According to vdW-DF3-opt1, Au₂SiS₃ in Cc (at the lattice parameters of Au₂GeS₃) has a calculated VBM–CBM gap of 1.0 eV.
According to DFT (PBEsol), ScGaAlN₃ in Imm2 has a lowest zone-centre optic mode frequency (negative when imaginary) of 159.7 cm⁻¹, an average electronic part of the relative permittivity of 7.922 and a mean long-wavelength refractive index of 2.814.